First-principles data

gaseous Co(allyl), name: (allyl)cobalt
functional: ωB97X-D3(BJ)
energy of zero-point vibrations: 1.869 eV